{"formula": "formation of SiHF₃ and SiH₂(OH)₂ from H₂O and SiF₃(SiH₂OH) in aqueous solution", "case": "undissociated solutes at 1 mol L⁻¹ in pure water, no explicit solvent molecules", "xc": "ωB97M-V/SMD//B3LYP-D4", "remark": "checked against only a few measurements", "Gibbs free energy change for the reaction at 25 °C [kJ mol⁻¹]": -129.0, "reaction electronic energy [kJ mol⁻¹]": -113.6}
{"formula": "dissociation of adsorbed CCCC into 2 adsorbed C2 on the Al/Co-terminated CoAl(110) surface", "xc": "harmonic transition-state theory on optB88-vdW//rev-vdW-DF2", "remark": "the same calculation in rev-vdW-DF2 missed its lab check on barriers; the program warned about an electronic state", "common logarithm of the rate constant of the back reaction in s⁻¹ per site, at 300 °C and unit coverages": 1.9}